Calculated properties

formula	symmetry	case	method	shortest Mg–Te bond length, q = 0 [Å]	Mg off-site displacement, q = 0 [Å]
ZnTe (zinc telluride)	No. 216	Mg atom occupying a Zn lattice site	DD-RSH-CAM	2.70	0.02